Calculated properties

We ran SevenNet-0 (machine-learned potential) on YGeTaO6 (P4_2nm) (remark: without LO-TO splitting) and found that its ω_max(Γ) is 774 cm-1. We ran DFT (r2SCAN) on Hg2BeMgTe4 (P3m1) and found that its cell volume per atom is 32 Å³ per atom.